Formula & Symmetry & Theory & Electronic density of states at the Fermi level N(EF) [per eV per atom] \\
\hline
intermetallic LaScAl & P4/nmm, no. 129 & DFT-r2SCAN & 0.74 \\
intermetallic Zn₆Ga₈Al & P-31m, no. 162 & DFT-r2SCAN & 0.31 \\
hafnium cobalt arsenide (HfCo₆As₄) & P-6m2, no. 187 & DFT-r2SCAN & 0.32 \\
Y6CrTe2 & P-62m & r2SCAN+rVV10 & 0.62 \\